Formula  Symmetry  Case  Theory  Result
wurtzite AlN  P6₃mc  complex formed by the nitrogen self-interstitial and the nitrogen self-interstitial, q = 0, point group C1  DFT (r2SCAN)  smallest bond length r(N–N) in the defect center 1.252 Å; net spin magnetic moment 0 μ_B
wurtzite GaN  P6₃mc  complex formed by the nitrogen self-interstitial and gallium-site aluminum, q = +3, C3v  PBEsol at r²SCAN's lattice  length of the defect's N-N bond from a single-k-point calculation in a supercell of 72 sites 1.136 Å; average Al–N bond length (4 bonds of the defect Al, 72-site supercell, single k-point) 1.876 Å